HSE03 run on L10 TiAl, strained +4.5% in shear between [110] and [001] finished: computed band gap = 0.0 eV; vs observed: unstrained TiAl (phase not stated): band gap = 0 eV (metallic, no gap)
DFT-HSE06 run on In₂Al₂As₃Sb (space group Fmm2, No. 42) finished: computed band gap = 1.2 eV